Computed values

[r²SCAN] F5InNb in Imma: me* = 5.90 mₑ
[r2SCAN+U] MnO8Se2Sr in R-3: me* = 0.50 mₑ
[r²SCAN] LaCuSnS3 in P21/m: me* = 0.93 mₑ
[r²SCAN] CaClEuN in R3m: me* = 0.79 mₑ
[r2SCAN+U] perovskite thulium orthochromite: me* = 1.40 mₑ
[r²SCAN] F6LaRh in R-3: me* = 2.80 mₑ
[r²SCAN] F6Na2Re in P4_2/mnm: me* = 44.00 mₑ
[r2SCAN+rVV10] Na4La3BiS8 in R-3m: me* = 0.68 mₑ
[r2SCAN+rVV10] HgSe2Zn in Pnma: me* = 0.16 mₑ
[r2SCAN+rVV10] C16H15N3O3S in P-1: me* = 2.60 mₑ
[r2SCAN+rVV10] C16H13NO5 in P-1: me* = 4.80 mₑ
[r²SCAN] MoN3Y in Ama2: me* = 0.87 mₑ
[r2SCAN+rVV10] C10H10O2S2 in P2_1: me* = 6.10 mₑ
[r2SCAN+rVV10] Fr2TeBr4Cl2 in I4/mmm: me* = 0.52 mₑ
[r²SCAN] K3La2O6Tl in C2/m: me* = 0.73 mₑ
[r²SCAN] Ba3O5Sn in I4/mcm: me* = 0.49 mₑ
[r²SCAN] BaO6SbV in P-31c: me* = 1.30 mₑ
[r2SCAN+rVV10] W2MoSe2S4 in P3m1: me* = 0.66 mₑ
[r2SCAN+rVV10] C6H2Cl4 in P21/c: me* = 3.10 mₑ
[r2SCAN+rVV10] NH4Be2(BO3)F2 (ABBF) in R3: me* = 0.58 mₑ
[r2SCAN+rVV10] N4NpSr4 in C2/m: me* = 0.89 mₑ
[r2SCAN+rVV10] C13H20ClN3O2 in P-1: me* = 9.80 mₑ
[r2SCAN+U] FeGaO6Sb in C2/c: me* = 1.40 mₑ
[r²SCAN] As2O7RbRh in P-1: me* = 1.60 mₑ
[r2SCAN+U] AcNiO6Re in P312: me* = 1.10 mₑ
[r²SCAN] Ba3CdGe2O8 in P-3m1: me* = 0.39 mₑ
[r²SCAN] Ba2IO4P in P2_1/c: me* = 0.52 mₑ
[r²SCAN] KBiMgF6 in P-31c: me* = 1.50 mₑ
[r2SCAN+rVV10] LiAg2AsSe4 in I-4: me* = 0.34 mₑ
[r2SCAN+U] AcMo2O7Rb in P4/mmm: me* = 2.50 mₑ
[r2SCAN+U+rVV10] CeVI6 in P-31m: me* = 7.30 mₑ
[r2SCAN+rVV10] BiF8H2Rb in P-1: me* = 1.80 mₑ